[PET-OMat-S+D3(BJ) (machine-learned potential)] aluminium nitride, +2.25% shear strain between [0001] and [1-100]: κl,avg (300 K) = 308.7 W m⁻¹ K⁻¹, κL (⊥ c, 300 K) = 314.6 W m⁻¹ K⁻¹, c-axis lattice thermal conductivity at 300 K = 297.0 W m⁻¹ K⁻¹, average lattice thermal conductivity of the isotopically pure crystal at 300 K = 309.1 W m⁻¹ K⁻¹ [expt.: unstrained AlN (P63mc): thermal conductivity = 285 W/(m K) (300 K), thermal conductivity = 170 W/(m K) (manufacturer's data); unstrained AlN (wurtzite, P63mc): thermal conductivity = 2.85 W/(cm K) (300 K, highest measured value)]
[PBEsol] GeORu2 (R3m): calculated E_gap = 0.0 eV
[r2SCAN] Hf2SiN (Immm): formation energy = -0.5 eV per atom
[PET-OMAD-S (machine-learned potential)] Al4As2PSb (R3m), at 6 GPa: κl,avg (300 K) = 11.91 W m⁻¹ K⁻¹, κL (⊥ c, 300 K) = 15.03 W m⁻¹ K⁻¹, average lattice thermal conductivity of the isotopically pure crystal at 300 K = 11.94 W m⁻¹ K⁻¹